{"formula": "water-solvated [Sb(C2H6O7P2)(OH)(H2O)] complex", "case": "seesaw, singlet, ligand bound by 2 phosphoryl O, protonated at alcohol O and phosphoryl O ×2; ligand, in any protonation state: 1-hydroxyethane-1,1-diphosphonate", "xc": "B3LYP-D4/C-PCM with no outer waters", "shortest bond length from Sb to the ligand's phosphoryl O [Å]": 2.065, "longest bond length from Sb to the ligand's phosphoryl O [Å]": 2.122, "bond length from Sb to hydroxide [Å]": 2.021, "bond length from Sb to water [Å]": 2.433}